Calculated properties

Formula & System & Functional & Remark & Result \\
\hline
initially bare amorphous HfO2, then modified (O replaced by 2 F: 0.8 per nm²) & recoil ejection of HfF from the surface, kick along the outward normal to the group HfF as a whole with ligands that it shared with its neighbours, which has 5 Hf-O and 1 F-Hf bonds to the surface and whose Hf lies 1.08 Å below the highest atom, 1.19 nm² cell at 0 K, one trajectory after a recoil of 20.49 eV, the departing fragment being the kicked atoms with any ligands that hung on them, less any that have broken away & r2SCAN molecular dynamics & a learned potential made the glass & departing fragment's kinetic energy normal to the surface at 108.02 fs 3.75 eV; departing fragment's kinetic energy normal to the surface at 136.25 fs 3.31 eV; departing fragment's kinetic energy normal to the surface at 163.72 fs 3.25 eV; departing fragment's kinetic energy normal to the surface at 194.13 fs 2.32 eV; departing fragment's kinetic energy normal to the surface at 233.54 fs 1.23 eV \\
pristine Si(100) in the p(2×2) buckled-dimer reconstruction after an uptake of 13.5 Cl atoms nm⁻² & recoil ejection of SiCl3 from the surface, kick along the outward normal to the group SiCl3 as a whole, which has 1 Si-Si bond to the surface and whose Si lies 1.88 Å below the highest atom, 1.18 nm² cell at 0 K, one trajectory after a recoil of 3.445 eV, the departing fragment being the kicked atoms with any ligands that hung on them, less any that have broken away & r2SCAN molecular dynamics & may be off, as the trajectory didn't conserve energy well & departing fragment's kinetic energy normal to the surface at 532.43 fs 0.08 eV; departing fragment's kinetic energy normal to the surface at 774.89 fs 0.07 eV; departing fragment's kinetic energy normal to the surface at 890.15 fs 0.12 eV \\